{"formula": "LiMgSb", "sg": "P63mc", "xc": "DFT (r2SCAN)", "magnetization M [Bohr magnetons per atom]": 0.0}